* ordered Sn0.25Ge2.75N4 (#6), start: r²SCAN: GW (G0W0@r²SCAN) calculated energy gap 3.78 eV